Simulation summary

| formula | system | functional | remark | result |
|---|---|---|---|---|
| silylation channel of the gas-phase In(CH3)3 + Si2Cl6 reaction leading to In(SiCl3)(CH3)2 + SiCl3CH3 | - | PBE0-D3(BJ)//ωB97X-D3(BJ) | not checked against measurements; a lower saddle may exist | 298 K enthalpy of the transition structure for elementary step 2 of 2 on the singlet PES relative to infinitely separated reactants 34.6 kJ/mol |
| the gas-phase oxidative addition RuCl2(CO)2 + CH4 → RuH(CH3)Cl2(CO)2 | - | r2SCAN-D4//ωB97X-D3(BJ) | the same calculation in ωB97M-V missed its lab check on activation energies; a lower saddle may exist | 298 K enthalpy of the transition structure for elementary step 2 of 2 on the singlet PES relative to infinitely separated reactants 116.3 kJ/mol |
| ZrF4 + SiCl4 → ZrClF3 + SiCl3F (gas-phase ligand exchange) | - | r2SCAN-D4//ωB97X-D3(BJ) | not checked against measurements; part of the path wasn't followed, so the barrier may be higher | activation enthalpy ΔH‡ at 298 K relative to separated reactants (singlet pathway) 44.6 kJ/mol |
| gas-phase ligand exchange TiCpCl3 + AlH3 → TiHCl3 + AlH2Cp | - | ωB97M-V//ωB97X-D3(BJ) | not checked against measurements; one step's saddle wasn't found in DFT | 298 K enthalpy of the transition structure for elementary step 1 of 2 on the singlet PES relative to infinitely separated reactants 28.4 kJ/mol |
| the gas-phase oxidative addition MoHCp(CO)2 + H2 → MoH3Cp(CO)2 | - | ωB97M-V//ωB97X-D3(BJ) | this method missed its lab check on activation energies | 298 K enthalpy of the transition structure for elementary step 2 of 2 on the singlet PES relative to infinitely separated reactants -112.4 kJ/mol |
| vapor-phase conversion of Pt(PF3)3 into PtHI(PF3)3 via HI oxidative addition | - | PW6B95-D3(BJ)//ωB97X-D3(BJ) | the same calculation in ωB97M-V missed its lab check on activation energies; a lower saddle may exist; part of the path wasn't followed, so the barrier may be higher | activation enthalpy ΔH‡ at 298 K relative to separated reactants (singlet pathway) -13.9 kJ/mol |
| gas-phase silylation Pt(CH3)3Cp + SiH4 → Pt(SiH3)(CH3)2Cp + CH4 | - | PW6B95-D3(BJ)//ωB97X-D3(BJ) | not checked against measurements; part of the path wasn't followed, so the barrier may be higher; a lower saddle may exist; one step's saddle wasn't found in DFT | 298 K enthalpy of the transition structure for elementary step 1 of 2 on the singlet PES relative to infinitely separated reactants 137.6 kJ/mol |
| gas-phase silylation reaction Pt(CH3)2(cod) + Si2Cl6 ⟶ Pt(SiCl3)(CH3)(cod) + SiCl3CH3 | cod: 1,5-cyclooctadiene | ωB97M-V//ωB97X-D3(BJ) | not checked against measurements; part of the path wasn't followed, so the barrier may be higher | 298 K enthalpy of the transition structure for elementary step 2 of 2 on the singlet PES relative to infinitely separated reactants -44.2 kJ/mol |
| the gas-phase oxidative addition Rh(Me-amd)(CO) + H2S → RhH(Me-amd)(SH)(CO) | Me-amd: N,N'-dimethylacetamidinate | PBE0-D3(BJ)//ωB97X-D3(BJ) | the same calculation in ωB97M-V missed its lab check on activation energies | 298 K enthalpy of the transition structure for elementary step 2 of 2 on the singlet PES relative to infinitely separated reactants -115.7 kJ/mol |
| the gas-phase ligand exchange RhCl(CO)2 + GeH4 → RhH(CO)2 + GeH3Cl | - | PBE0-D3(BJ)//ωB97X-D3(BJ) | not checked against measurements | 298 K enthalpy of the transition structure for elementary step 2 of 2 on the singlet PES relative to infinitely separated reactants -32.5 kJ/mol |
| the gas-phase protolysis TaI5 + (CH3)2NNH2 → Ta(CH3N(CH3)NH)I4 + HI | - | PBE0-D3(BJ)//ωB97X-D3(BJ) | the same calculation in ωB97M-V missed its lab check on activation energies | 298 K enthalpy of the transition structure for elementary step 1 of 2 on the singlet PES relative to infinitely separated reactants -12.9 kJ/mol |
| the gas-phase ligand exchange Co(acac)2 + SiCl4 → Co(acac)Cl + SiCl3OC(CH3)(CHC(CH3)(O)) | acac: acetylacetonate | ωB97M-V//ωB97X-D3(BJ) | not checked against measurements | transition-state enthalpy at 298 K relative to the separated reactants, quartet path, step 2 of 2 -7.5 kJ/mol |
| the gas-phase ligand exchange MoO2I2 + Al(N(CH3)2)3 → MoO2(N(CH3)2)I + Al(N(CH3)2)2I | - | PW6B95-D3(BJ)//ωB97X-D3(BJ) | not checked against measurements | 298 K enthalpy of the transition structure for elementary step 2 of 2 on the singlet PES relative to infinitely separated reactants -110.0 kJ/mol |
| vapor-phase conversion of Mo(CH2CHCHCH2)2 into MoH2(CH2CHCHCH2)2 via H2 oxidative addition | - | PW6B95-D3(BJ)//ωB97X-D3(BJ) | the same calculation in ωB97M-V missed its lab check on activation energies; a lower saddle may exist | enthalpy of the activated complex at 298 K relative to the separated-reactant asymptote (triplet route, elementary step 1 of 2) -1.5 kJ/mol |